## brucite-type H2CoO2
r2SCAN+rVV10 results
length of lattice vector a: 3.120 angstrom
lattice parameter c: 4.512 angstrom
calculated density: 4.058 g/cm3
mean nearest-neighbor separation: 1.192 angstrom
shortest O–X distance (X in the first shell): 0.968 angstrom
maximum distance from O to its first-shell neighbors: 0.968 angstrom
experimental value: a = 3.2, c = 4.7 Å (CdI2 type), density = 3.81 g/cm³ (β, C6 type)

## AlBN2 (P3m1), -3.6% biaxial strain in the (0001) plane
PBEsol results
length of lattice vector a: 2.749 angstrom
lattice parameter c: 4.723 angstrom
calculated density: 3.536 g/cm3
mean nearest-neighbor separation: 1.620 angstrom
shortest Al–X distance (X in the first shell): 1.771 angstrom
maximum distance from Al to its first-shell neighbors: 1.887 angstrom